Calculated properties

According to r2SCAN+rVV10, a (110)-oriented ZnSnSbAs surface (Cc) (terminated by Zn over As and, on the other side, terminated by Sb over Zn) has a mean surface energy of 0.73 J/m² and a mean tensile surface stress averaged over directions of 1.2 N/m.
According to r²SCAN, Ca2NiRuO6 (C2/m) has an energy above hull of 31 meV/atom, a cohesive energy of 5.22 eV/atom and a density of 5.07 g/cm³.
According to r2SCAN+rVV10, BaGa (R$\bar{3}$m) has an exfoliation energy of 44.2 meV/Å², an exfoliation energy of 187 meV/atom, a layer states at Fermi level of 1.28 per eV per atom, a layer work function of 2.79 eV and a layer thickness between outermost nuclei of 4.66 Å.
According to r2SCAN+U+rVV10, MoSCl$_{3}$ (C2/c) has a formation energy of -0.90 eV/atom.
At the r²SCAN level, the (20-1) surface of Dy4B4O11F2 (C2/c) (ending in BOF over O, from the bulk band edges) (remark: 4f levels left out) shows an ionization energy of 7.62 eV.
According to r²SCAN, a (0001)-oriented Y$_{5}$Ge$_{3}$ surface (P6$_{3}$/mcm) (terminated by half a plane of Y over Y$_{3}$Ge$_{3}$) has a tensile surface stress averaged over directions of 0.2 N/m.
At the HSE06 level, a random substitutional alloy of Ba$_{3}$V$_{1.3}$Nb$_{0.7}$O$_{8}$ (R$\bar{3}$m) shows a calculated band gap with spin-orbit coupling of 5.46 eV, a calculated least direct gap of 5.67 eV and a calculated gap bowing of 1.33 eV.
According to r2SCAN with HSE06 band edges, the Si$_{P}$ defect in Zn$_{7}$P$_{10}$ (Fdd2) (16b site (0.05, 0.37, 0.6)) has a unpaired electrons (charge +1) of 0.00, a unpaired electrons (charge 0) of 1 and a unpaired electrons (charge -1) of 0.00.
According to r²SCAN, a (100)-oriented AuAl surface (P2$_{1}$/m) (terminated by Al over Au) has a tensile surface stress averaged over directions of -0.9 N/m.
According to r2SCAN+U+rVV10, a (112)-oriented Rb$_{3}$Mn$_{2}$Cl$_{7}$ surface (I4/mmm) (terminated by half a plane of Cl over Cl, Rb, half a plane of Cl and Mn, from the bulk band edges) has an electron affinity of 2.30 eV.
At the r2SCAN+rVV10 with HSE06 band edges level, the P$_{Si}$ defect in SiAs$_{4}$Se$_{8}$ (F$\bar{4}$3m) (at the defect's most favorable μ limit) shows a formation energy with Fermi level at valence band top (charge +1) of -0.54 eV, a formation energy with Fermi level at valence band top (charge 0) of 0.47 eV and a formation energy with Fermi level at valence band top (charge -1) of 0.54 eV.
At the r2SCAN with HSE06 band edges level, the H$_{i}$ defect in ZnSO$_{4}$ (anhydrous zinc sulfate) (Pnma) (at the defect's most favorable μ limit) (remark: By its imaginary polar vibration the perfect crystal would distort at 0 K, and these numbers are for the undistorted form) shows a formation energy with Fermi level at valence band top (charge +1) of -2.21 eV and a formation energy with Fermi level at valence band top (charge -1) of 6.89 eV.
At the r²SCAN level, As$_{i}$ diffusion in 4H-silicon carbide (P6$_{3}$mc) (charge state +3) shows a migration barrier (within the (0 0 1) plane) of 2.30 eV and a upper bound on the migration barrier (in all three dimensions) of 3.03 eV.
According to r²SCAN, a (11$\bar{1}$)-oriented NaAlSi$_{2}$O$_{6}$ jadeite surface (terminated by NaO over SiO) has an outer atoms move out from slab middle (O) of -0.08 Å and an outer atoms move out from slab middle (Na) of 0.24 Å.
At the r²SCAN level, a (001)-oriented Cu$_{2}$(PO$_{4}$)F surface (C2/c) (terminated by half a plane of Cu over OF, 2 O, Cu, O, P, P, O, Cu, 2 O, OF and 2 Cu) shows a surface energy of 0.59 J/m2.
At the r2SCAN with HSE06 band edges level, the Mg$_{Sc}$ defect in Bi$_{3}$ScO$_{6}$ (R$\bar{3}$) (Wyckoff position 3a at (0, 0, 0), chemical potentials most favourable to the defect) shows a formation energy with Fermi level in mid gap of -0.57 eV.